crystal; system; functional; remark; permittivity between fields of ±1 MV/cm (along b); polarization induced by 1 MV/cm (along b, in the stiffer sense) [μC/cm²]; energy density stored at 1 MV/cm (along b, in the stiffer sense) [J/cm³]; polarization induced by 1 MV/cm (along b, in the softer sense) [μC/cm²]; energy density stored at 1 MV/cm (along b, in the softer sense) [J/cm³]
anatase TiO2 with 1 Mg for Ti and 2 interstitial H in 8 formula units; lowest arrangement found, stress-free, space group P1, the ideal anatase cell's axes a ≤ b, single domain at 0 K and fixed strain; LDA; the same calculation in r2SCAN+rVV10 missed its lab check; 45.8; 3.92; 1.93; 4.02; 2.00